First-principles data

compound  case  functional  remark  result
unsupported (112) nanosheet comprising 16 cationic layers of t-ZrO2 (P42/nmc)  indexing cell: 3.6 × 3.6 × 5.2 Å, adsorbates: none  r2SCAN+rVV10  not checked against measurements; the k-mesh can miss a band edge  electron affinity (from the bulk band edge, mean of both faces) 2.47 eV
a free-standing (001) film of 4 cation layers cut from tetragonal (P42/nmc) Hf0.5Zr0.5O2  indexed on a 3.6 × 3.6 × 5.2 Å cell, Hf and Zr in alternate planes, with 2 H2O taken up on each face per 26 Å² cell  one-shot HSE06 on r2SCAN+rVV10 orbitals and geometries  not checked against measurements; it may have no barrier to the lower form; sensitive to the arrangement of H; only metastable; the k-mesh can miss a band edge  electron affinity (from the bulk band edge, face with the higher vacuum level) 0.70 eV; electron affinity (from the bulk band edge, face with the lower vacuum level) 0.13 eV
freestanding (001)-oriented nonpolar Pbcn HfO2 thin film with a thickness of 6 cation layers  indexing cell: 4.9 × 5.7 × 5.2 Å, adsorbates: none  HSE06 on r2SCAN+rVV10 geometries  not checked against measurements; the k-mesh can miss a band edge  electron affinity (from the bulk band edge, mean of both faces) 1.93 eV